First-principles data

Q: What does GGA-PBEsol give for hexagonal BaPtZn (#194)?
A: The E_form is -0.61 eV per atom.

Q: What does GGA-PBEsol give for cubic Sc2AgSn (#225)?
A: The E_form is -0.53 eV per atom.

Task: estimate the LAK result for rhombohedral CsBa2O6At (#148) (remark: doubtful: it includes the strain energy of another functional's geometry).
Answer: E_form -1.85 eV per atom

Task: estimate the RPA@r2SCAN result for trigonal ordered TiS1.5Te0.5 (#156) (remark: doubtful: it includes the strain energy of another functional's geometry).
Answer: E_form -1.30 eV per atom

Q: What does HSE give for tetragonal MgTaPd6 (#123)?
A: The E_form is -0.70 eV per atom.

Q: What does SevenNet-0 (machine-learned potential) give for rhombohedral CuInGe2O6 (#146)?
A: The E_form is -1.28 eV per atom.

Task: estimate the PET-OMat-S (machine-learned potential) result for tetragonal LuMgTi4Co6 (#139).
Answer: E_form -0.35 eV per atom

Q: What does PET-MAD-S 1.6 (machine-learned potential) give for RbAuF6 (R-3m)?
A: The E_form is -1.70 eV per atom.

Task: estimate the HSE result for rhombohedral Ta2Nb3Ge (#166).
Answer: E_form -0.08 eV per atom

Task: estimate the SCAN+rVV10 result for orthorhombic ordered Hf0.5Ti0.5S2 (#31) (remark: doubtful: it includes the strain energy of another functional's geometry).
Answer: E_form -1.55 eV per atom

Q: What does rev-vdW-DF2 give for rhombohedral Zr3TaC2N2 (#166)?
A: The E_form is -1.49 eV per atom.

Q: What does r²SCAN give for tetragonal HfRu2P2 (#139)?
A: The E_form is -0.85 eV per atom.

Q: What does HSE give for triclinic ordered AuAlSe1.5S0.5 (#1)?
A: The E_form is -0.65 eV per atom.

Task: estimate the MS-PBEl result for monoclinic Ba2ZnO2Br2 (#12).
Answer: E_form -2.19 eV per atom

Task: estimate the GGA-PBEsol result for TiZn (Cmmm).
Answer: E_form -0.21 eV per atom

Q: What does HSE give for monoclinic Ta3TiC2 (#6) (remark: doubtful: it includes the strain energy of another functional's geometry)?
A: The E_form is -0.78 eV per atom.

Q: What does HSE give for MoCr5 (C2/m)?
A: The E_form is 0.92 eV per atom.

Task: estimate the r2SCAN+rVV10 result for trigonal ZnBr2 (#164).
Answer: E_form -1.18 eV per atom
Measurements on ZnBr2 (I41/acd) find a formation enthalpy of -78.6 kcal/mol (298 K).

Q: What does r2SCAN+SOC give for monoclinic TiTa2VC2 (#6)?
A: The E_form is -0.69 eV per atom.

Task: estimate the MS-B86bl result for orthorhombic MnLi5 (#65) (remark: not the ground state; doubtful: it includes the strain energy of another functional's geometry).
Answer: E_form 0.14 eV per atom

Q: What does r²SCAN give for tetragonal VNb2CN2 (#139)?
A: The E_form is -1.00 eV per atom.

Q: What does vdW-DF2 give for tetragonal YTeBr (#129)?
A: The E_form is -1.63 eV per atom.

Q: What does r²SCAN give for hexagonal TiNiC (#189)?
A: The E_form is -0.46 eV per atom.

Task: estimate the r²SCAN result for monoclinic Ag2CuSiSSe3 (#8).
Answer: E_form -0.31 eV per atom